Simulation summary

r2SCAN meta-GGA gives SrLaIr₄ [No. 216] a CIELAB lightness of 87, a CIE a* of -3, a color parameter b* of 10 and a C*ab of 10.

r2SCAN+rVV10 predicts that Ba3Au2Zn2Sb4 [P-3m1] has a CIELAB lightness of 73, a CIE a* of 4, a color parameter b* of 5 and a C*ab of 6.

r2SCAN meta-GGA predicts that Mg₂Pd₄In₃ [No. 164] has a CIELAB lightness of 71, a CIE a* of 3, a color parameter b* of -8 and a C*ab of 8.

r2SCAN meta-GGA predicts that Zr₃GeCN [No. 164] has a CIELAB lightness of 80, a CIE a* of -1, a color parameter b* of 4 and a C*ab of 5.

r2SCAN meta-GGA gives In₅Sb [No. 65] a CIELAB lightness of 94, a CIE a* of 0.00, a color parameter b* of 0.00 and a C*ab of 0.00.

r2SCAN meta-GGA predicts that Gd2VZnAs2O2 [P-4m2] has a CIELAB lightness of 58, a CIE a* of 1, a color parameter b* of -8 and a C*ab of 8.

r2SCAN meta-GGA gives BaIn₂Sn₆ [No. 71] a CIELAB lightness of 85, a CIE a* of -1, a color parameter b* of 1 and a C*ab of 1.

r2SCAN meta-GGA gives Ta₂V₄W₅ [No. 2] a CIELAB lightness of 79, a CIE a* of 0.00, a color parameter b* of 2 and a C*ab of 2.